Computed values

formula; system; theory; result
fluorine-passivated Si(100)-2×1 surface with one fluorine atom on each dimer atom; "etch step (*Si)CF3 + HF(g) → *SiF + CHF3(g) (HF breaking the last C-Si back bond; once the site has reacted with 2 F2; C in place of the reacting Si atom), 1.18 nm² cell"; r²SCAN+rVV10; "transition-state shift in the cell's outward dipole moment, referenced to the surface before the step -0.08 e Å; transition-state Hirshfeld charge of the reacting silicon atom 0.14 e; transition-state Hirshfeld charge of the reacting carbon atom 0.20 e; transition-state Hirshfeld charge of the reacting fluorine atom -0.18 e; transition-state Hirshfeld charge of the reacting hydrogen atom 0.04 e"
α-cristobalite SiO2(101) with 4.9 single silanols per nm²; "reaction O-SiHMe2* + H → O-SiMe2* + H2 (hydrogen abstraction by a radical; following O-H* + SiH2Me2 → O-SiHMe2* + H2; the grafted Si is bonded to one O of the surface), 1.63 nm² cell"; r²SCAN+rVV10; shift in the cell's dipole toward the vacuum after the step and purge of any gaseous product, referenced to the pre-step surface -0.01 e Å